AgBaZn2 (R-3m), (11-20)-oriented surface, 6.7 Å thick layer; HISS+SOC; work function: 2.98 eV
As2BaIrRu (I-4m2), (100)-oriented surface, 4.1 Å thick layer; HSE06; work function: 4.31 eV
AuCa4Pt, slab model of the (101) surface, slab thickness ca. 12 Å, Miller indices {111} in the underlying cubic lattice, Mg substitution at the outermost Ca positions; HSEsol+SOC; work function: 3.78 eV
Ag4AlLa5 (P4/mmm), (110)-oriented surface, 10.6 Å thick layer; r2SCAN; work function: 2.83 eV
Mo3V3W2 (Immm), (010)-oriented surface, 10.9 Å thick layer; PBEsol; work function: 4.76 eV
MgZrSn (P4/nmm), (100) surface, 10.2 Å film; r2SCAN; work function: 3.84 eV
CaScSe2 (P4/nmm), (100) surface, 4.0 Å film; r2SCAN; work function: 2.54 eV
Ni2AgIn (P-3m1), (10-10) surface, 14.6 Å film; HSE06; work function: 4.00 eV
ScZrRuAg (P4mm), (110) surface, 9.0 Å film; PBEsol; work function: 3.97 eV
AgNiSr3 (C2/m), (110)-oriented surface, 12.0 Å thick layer; WC; work function: 1.49 eV
TaSnSSe3 (Pm), sheet, 4 layers; optPBE-vdW (remark: doubtful); work function: 5.49 eV
PdNiSb (F-43m), (110) surface, 6.2 Å film; r2SCAN+rVV10; work function: 4.77 eV